First-principles data

Sc3VO4Br4 [Fmm2], at 6 GPa | HSE06+D3(BJ) | lowest zone-centre optic mode frequency (negative when imaginary): 49.32 cm-1